| Compound | Space group | Theory | Result |
|---|---|---|---|
| Y-Gd-Al compound YGdAl4 | F-43m | r²SCAN | E_f -0.58 eV/atom |
| Zr-Ru-Rh compound Zr2RuRh | Fm-3m | HSEsol | density of states within about 0.2 eV of the Fermi energy 0.585 states/eV per atom; avg. Fermi velocity vF 5.237 10⁵ m/s |